crystal  symmetry  case  method  remark  result
2H-molybdenum diselenide  P6$_3$/mmc  Ti-for-Mo substitution ($\mathrm{Ti_{Mo}}$)  r2SCAN+rVV10 with HSE06 band edges  this method missed its lab check on levels  zero phonon line (hole capture at charge -2) 0.76 eV; relaxation energy (hole capture at charge -2) 0.01 eV; emission width at 300 K (hole capture at charge -2) 0.06 eV
2H-tungsten diselenide  -  B-for-W substitution ($\mathrm{B_{W}}$)  hybrid DFT (HSE06)  not checked against measurements  zero phonon line (electron capture at charge 0) 0.95 eV; relaxation energy (electron capture at charge 0) 0.11 eV; mean phonon energy (electron capture at charge 0) 17 meV; lower bound on the Huang Rhys factor (electron capture at charge 0) 6.6; classical barrier to nonradiative capture (electron capture at charge 0) 1.57 eV; emission peak if radiative (electron capture at charge 0) 0.84 eV
2H-tungsten disulfide  P6$_3$/mmc  Ni-for-W substitution ($\mathrm{Ni_{W}}$)  r2SCAN+rVV10 with HSE06 band edges  a lower state may be missing; this method missed its lab check on levels  zero phonon line (electron capture at charge 0) 0.89 eV; relaxation energy (electron capture at charge 0) 0.07 eV; emission width at 300 K (electron capture at charge 0) 0.14 eV
2H-molybdenum disulfide  -  Ga-for-Mo substitution ($\mathrm{Ga_{Mo}}$)  DD-RSH-CAM  this method missed its lab check on levels  zero phonon line (electron capture at charge 0) 1.02 eV; relaxation energy (electron capture at charge 0) 0.02 eV; emission peak if radiative (electron capture at charge 0) 1.00 eV; emission width at 300 K (electron capture at charge 0) 0.08 eV
4H-silicon carbide  -  K-for-C substitution ($\mathrm{K_{C}}$), on the 2b site with 4 Si neighbours at a mean 1.88 Å  r2SCAN with HSE06 band edges  a lower state may be missing  zero phonon line (electron capture at charge +2) 1.69 eV; relaxation energy (electron capture at charge +2) 0.17 eV; mean phonon energy (electron capture at charge +2) 89 meV; lower bound on the Huang Rhys factor (electron capture at charge +2) 1.9; classical barrier to nonradiative capture (electron capture at charge +2) 3.52 eV; emission width at 300 K (electron capture at charge +2) 0.30 eV
magnesium aluminate spinel  Fd-3m  As-for-Al substitution ($\mathrm{As_{Al}}$)  r2SCAN with HSE06 band edges  -  zero phonon line (hole capture at charge +1) 3.81 eV; relaxation energy (hole capture at charge +1) 1.88 eV; mean phonon energy (hole capture at charge +1) 69 meV; lower bound on the Huang Rhys factor (hole capture at charge +1) 27.4; classical barrier to nonradiative capture (hole capture at charge +1) 0.50 eV; emission width at 300 K (hole capture at charge +1) 0.91 eV
tetragonal rutile tin dioxide  -  Ca-for-Sn substitution ($\mathrm{Ca_{Sn}}$)  DD-RSH-CAM  -  zero phonon line (hole capture at charge -1) 2.11 eV; relaxation energy (hole capture at charge -1) 1.25 eV; mean phonon energy (hole capture at charge -1) 51 meV; lower bound on the Huang Rhys factor (hole capture at charge -1) 24.3; classical barrier to nonradiative capture (hole capture at charge -1) 0.15 eV; emission peak if radiative (hole capture at charge -1) 0.86 eV
PZT 50/50 (Pb$_2$ZrTiO$_6$)  R3m  Mo in an interstitial position ($\mathrm{Mo_{i}}$)  r2SCAN with HSE06 band edges  a lower state may be missing; a charge may not be stable  zero phonon line (hole capture at charge +3) 1.95 eV; relaxation energy (hole capture at charge +3) 1.01 eV; emission width at 300 K (hole capture at charge +3) 0.66 eV